Computed values

Calculations on trigonal C4SiTa2Ti in P3m1 with r2SCAN meta-GGA yield a heat of formation of -0.17 eV per atom.

Calculations on monoclinic CdPdPt in C2/m with DFT (PBEsol) yield a compression modulus of 178 GPa.

Calculations on Zr3CuAu2Ga3Sn3 in P-1 (-2% biaxial strain in the (010) plane) with HISS yield a calculated bandgap of 0.00 eV.

With r2SCAN+D3(BJ)-ATM, we obtain for Rb2TeCl4I2 in I4/mmm (at 4.5 GPa) (remark: without LO-TO splitting) a highest-frequency Γ mode without LO–TO splitting of 302 1/cm.

Calculations on orthorhombic Hg2MgS3 in Immm with PET-OMAD-S (machine-learned potential) yield a lowest optical-branch frequency at the BZ center (negative for an imaginary mode) of 51.39 1/cm.

Calculations on Al5NP4 in I-4 with PET-OMAD-S (machine-learned potential) (remark: without LO-TO splitting) yield a highest-frequency Γ mode without LO–TO splitting of 578 1/cm.

With r2SCAN meta-GGA, we obtain for Ga4P3Sb in I-42m a mass per unit volume of 4.627 g cm⁻³, a ⟨dNN⟩ of 2.399 Å, an a of 5.622 Å, a c of 11.21 Å and a ⟨d⟩ from the Ga site to its 4 NNs of 2.435 Å.

Calculations on tetragonal Al3Au4Hf in P4/mmm with r2SCAN meta-GGA yield a heat of formation of -0.40 eV per atom.

With HSE06 hybrid DFT, we obtain for tetragonal HfNi2Zr3 in P4mm a compression modulus of 128 GPa.

With r2SCAN meta-GGA, we obtain for tetragonal CaRhZn5 in P4/mmm an electronic DOS in a window of about ±0.2 eV centered on the Fermi energy of 0.463 states/eV per atom.

Calculations on monoclinic CdCu2SSiTe3 in Cm with MACE-MPA-0+D3(BJ) (machine-learned potential) yield a compression modulus of 56 GPa.

With SevenNet-0 (machine-learned potential), we obtain for cubic Co3V in Pm-3m a heat of formation of -0.16 eV per atom.